{"compound": "cubic Y2O3", "space_group": "Ia-3", "system": "Ge on Y's site next to Ge on Y's site, charge -1, spin 1/2, on the Y site with 6 O at a mean 2.28 Å and the Y site with 6 O at a mean 2.28 Å, about C1 symmetry, nucleus: Y with 6 O at 2.22 to 2.32 Å, 3.83 Å from the atom with the most spin", "method": "r²SCAN on HSE06 geometries", "remark": "this charge is never the stable one; the isotropic part lacks core polarization", "A_iso(⁸⁹Y) [MHz]": -11.5, "⁸⁹Y uniaxial hyperfine constant (A∥ − a_iso)/2 [MHz]": -1.21}